[r²SCAN] orthorhombic Ta3N4 (#58): enthalpy of formation = -1.2 eV atom⁻¹
[r²SCAN] trigonal V3CrFe2 (#164): enthalpy of formation = -0.1 eV atom⁻¹